DFT results

With r²SCAN+rVV10, we obtain for AgTe3 (space group Im-3m) an equilibrium crystal shape (ECS) elongation of 1, an equilibrium morphology flatness of 1, an area-averaged γ of the equilibrium crystal shape (ECS) of 0.397 J m⁻², an E_f of a 5 nm nanoparticle of 0.066 eV per atom and a Wadell sphericity of the Wulff polyhedron of 0.97.